Q: What does r²SCAN+rVV10//rev-vdW-DF2 give for cyclo-C(CCH)CCHCHCH adsorbed on Rh(211) (remark: the same calculation in rev-vdW-DF2 missed its lab check; the slab's lower magnetic state isn't used)?
A: The formation energy ΔEf with respect to gaseous CH4 and H2 is 7.05 eV.

Q: What does r2SCAN give for interstitial F in amorphous In-Ga-Zn oxide (In:Ga:Zn = 10:1:1) (at a site where it rests at charge -1 as a fluoride ion, with F bonded to Zn at 1.98 Å, In at 2.22 Å, In at 2.54 Å, Fermi level at the conduction band minimum, against ½F2) (remark: a learned potential made the glass; not checked against measurements; one site in one model)?
A: The energy of formation for charge state -1 is -3.07 eV.

Q: What does optB88-vdW//rev-vdW-DF2 give for CH3CH(ads) on Si-terminated TiSi2(111), C54 phase (remark: the same calculation in rev-vdW-DF2 missed its lab check)?
A: The formation energy ΔEf with respect to gaseous CH4 and H2 is 1.49 eV.

Q: What does rev-vdW-DF2 give for the CNH2/Ru(10-11) adsorption system (remark: this method missed its lab check)?
A: The energy of formation from CH4(g), NH3(g) and H2(g) is 0.24 eV.

Q: What does RPBE//rev-vdW-DF2 give for Ru(ads) on RuAl(100) (Al termination, CH3 precoverage 5.6 nm⁻²) (1.07 nm² surface supercell) (remark: the same calculation in rev-vdW-DF2 missed its lab check on clean surfaces)?
A: The ΔE_form vs. Ru(s) is 1.14 eV and the coverage-induced change in adsorption energy from the clean surface (positive if weaker) is 0.03 eV.

Task: estimate the HISS result for Cl_i in a-In-Zn-O (In:Zn = 1:5) (at a site where it relaxes in charge state -1 to a chloride ion with Cl–Zn bond lengths of 2.35, 2.52 and 2.61 Å, Fermi level at the CBM, relative to ½Cl2) (remark: a learned potential made the glass; not checked against measurements; one site in one model).
Answer: energy of formation for charge state -1 -1.15 eV

Q: What does rev-vdW-DF2 give for atomic C adsorbed on Si-terminated NbSi2(10-12) (remark: this method missed its lab check)?
A: The formation energy ΔEf with respect to gaseous CH4 and H2 is 1.77 eV.

Task: estimate the HSE06 result for one Cl atom replacing one O atom in amorphous In-Ga oxide (In:Ga atomic ratio 2:1) (O site with d(O–Ga) = 1.85 Å and d(O–In) = 2.07, 2.11 Å in the defect-free cell, εF at CBM, μ = ½E(Cl2) and ½E(O2)) (remark: a learned potential made the glass; not checked against measurements; one site in one model; may include the glass's own relaxation).
Answer: energy of formation for charge state +1 1.85 eV and energy of formation for charge state -1 4.99 eV